DFT results

ZrO₂ (Pca2₁), +2% biaxial strain in the (001) plane of the film
functional: r2SCAN+rVV10
effective coordination number of Zr: 6.6
mean bond length around Zr: 2.157 angstrom
effective coordination number of O: 3.3
mean bond length around O: 2.157 angstrom